Crystal  Symmetry  Method  Result
trigonal Ni$_2$CoTi$_3$  P-3m1  DFT-r2SCAN  density of states at the Fermi energy 1.01 per eV per atom
hexagonal Cu$_4$PtSr  P-6m2  DFT-r2SCAN  density of states at the Fermi level with spin-orbit coupling 0.26 per eV per atom
orthorhombic V$_2$TaGe$_6$  C222  DFT-r2SCAN  incompressibility 150 GPa
orthorhombic IrFe$_2$O$_6$  Pnnm  r2SCAN+U  mean atoms-in-molecules (AIM) basin volume for Fe 7.7 Å3; mean atoms-in-molecules (AIM) basin volume for Ir 10.6 Å3; mean atoms-in-molecules (AIM) basin volume for O 12.4 Å3
Rb6HBr3Cl2  C2/m  r2SCAN+rVV10  effective mass of holes at 4° to the ab-plane normal 19 m₀; effective mass of holes in the b direction 35 m₀; effective mass of holes at 4° to the a-axis 38 m₀
Ba2SrYS4  P2/m  r2SCAN+rVV10  density of states at the Fermi energy 0.23 per eV per atom
La2Pt4Ga3Bi  P-4m2  DFT-r2SCAN  imaginary part of the interband dielectric function at 3 eV 8.3; imaginary part of the interband dielectric function at 5 eV 8.8
Cs6SI2Br2  C2/m  r2SCAN+rVV10  shortest Cs–S bond length 3.32 angstrom; shortest Cs–Br bond length 3.57 angstrom; shortest Cs–I bond length 3.84 angstrom
trigonal PbBAsO$_5$  P3$_1$  DFT-r2SCAN  electric field gradient V$_{zz}$ at Pb -12.1 ×10²¹ V/m²; Pb quadrupolar asymmetry parameter η$_Q$ 0.26; electric field gradient V$_{zz}$ at B -0.76 ×10²¹ V/m²; B quadrupolar asymmetry parameter η$_Q$ 0.84; magnitude of C$_Q$(B) 0.744 MHz; highest-frequency B NQR line 0.414 MHz
CaYO2(O2)  Cm  DFT-r2SCAN  effective mass of electrons at an angle of 2° to the crystallographic a axis 2.0 m₀; electron m* (∥ b) 3.0 m₀; electron m* at 2° relative to the a–b plane normal 17 m₀
orthorhombic La$_2$OS$_2$  Cmc2$_1$  r2SCAN shifted to the HSE06 gap  direct absorption onset at α = 1 μm⁻¹ 3.33 eV; computed optical absorption onset relative to E$_g$ 0.25 eV; direct absorption onset at α = 10 μm⁻¹ 3.83 eV; α at 589 nm (direct transitions only) 0.00 per μm; ideal PCE at 0.5 μm absorber thickness (direct transitions only) 2.2 %
hexagonal ZnNi$_6$Ge  P-6m2  DFT-r2SCAN  G-modulus 78.5 GPa; modulus of elasticity 208 GPa; Poisson's coefficient ν 0.33; ρ 9.22 g cm⁻³; bulk modulus 201 GPa; elastic anisotropy index Aᵁ 0.27
orthorhombic PtNaCsSb$_2$  Cmcm  r2SCAN with spin–orbit coupling  SOC-induced valence-band spin splitting 0.00 meV; α (VB spin splitting) 0.00 eV Å; spin-splitting energy ΔE (CB) 0.00 meV; spin-splitting strength α in the conduction band 0.00 eV Å
orthorhombic SnSr$_2$S$_3$F$_2$  Pnma  DFT-r2SCAN  elastic modulus c$_{44}$ 31.7 GPa; elastic modulus c$_{55}$ 25.8 GPa; elastic modulus c$_{66}$ 34.4 GPa
orthorhombic AgMg$_3$Y$_2$  Pmm2  DFT-r2SCAN  average Bader charge of Y 1.17 e; average Bader charge of Ag -2.28 e
rhombohedral OsCu$_2$Cl$_6$  R-3  r2SCAN+rVV10  Os spin moment magnitude (with SOC) 0.83 μ_B
cubic Bi$_4$Ni$_3$La$_3$  I-43d  DFT-r2SCAN  optical dielectric constant (real part, 633 nm) 12; dielectric loss factor ε″ at 633 nm wavelength 17
Au1 Ce2 S4  #12  r2SCAN+rVV10  density of states at the Fermi level with spin-orbit coupling 1.08 per eV per atom
trigonal Pt$_2$LaSrP$_2$  P-3m1  DFT-r2SCAN  computed VBM–CBM gap 0.00 eV
orthorhombic Sn$_4$AuSr  Cmcm  DFT-r2SCAN  product of resistivity and electron mean free path along the least favourable axis 66.6 ×10⁻¹⁶ Ω m²
orthorhombic Ca$_4$Sb$_3$  Pbam  r2SCAN+rVV10  Sb–Sb nearest-neighbor distance 2.89 angstrom; shortest Ca–Sb bond length 3.01 angstrom
trigonal Ga$_2$CuRbBr$_8$  P-3  r2SCAN with spin–orbit coupling  r2SCAN band gap with spin-orbit coupling 1.80 eV
Sc4MgZn5  P4/mmm  DFT-r2SCAN  shortest Mg–Zn bond length 2.86 angstrom; shortest Sc–Zn bond length 2.86 angstrom
rhombohedral NdNaSe$_2$  R-3m  r2SCAN+rVV10 shifted to the HSE06 gap  n$_∞$ 2.39; ion-clamped dielectric constant 5.71; index of refraction n for 589 nm light 2.56; optical birefringence (λ → ∞) 0.134; 589 nm birefringence 0.180; direct absorption onset at α = 1 μm⁻¹ 3.32 eV